Q: What does r²SCAN on r²SCAN+rVV10 geometries give for the reaction Si-O + CH3OH → Si-OCH3 + H-O of one molecule with one Si-O bond in amorphous SiO2 (mean over 3 typical bonds) (remark: barely checked against measurements; a learned potential made the glass; probably about 0.2 eV too low, to judge by coupled cluster on molecules)?
A: The energy of the activated complex relative to the free gas and the bare glass is 1.67 eV and the activation energy relative to the molecule's lowest-energy state next to the bond is 1.56 eV.